formula & space group & theory & theoretical least direct gap with spin-orbit coupling [eV] & experimental value \\
\hline
Sn$_{2}$PoSe$_{6}$ & C2/m, monoclinic & r2SCAN+rVV10 & 1.01 & - \\
BiInSe$_{3}$ & Pnma, orthorhombic & r2SCAN+rVV10 & 1.19 & - \\
BiTeI & P21/m & r2SCAN+rVV10 & 0.63 & BiTeI (P-3m1): band gap 0.38 eV \\
ordered Cd$_{0.5}$Zn$_{0.5}$Te & P$\bar{4}$m2, tetragonal & r2SCAN+rVV10 & 1.11 & - \\
AgHg2AlSe4 & I-42m & r2SCAN+rVV10 & 0.37 & - \\
TlAcI & P$\bar{3}$m1, trigonal & r2SCAN+rVV10 & 0.35 & - \\
Rb2HfSb2O6 & C2/m & r2SCAN+rVV10 & 3.76 & - \\